DFT results

Ca2CdSb2 [Cmc21]
functional: r2SCAN
ΔEf: -0.97 eV per atom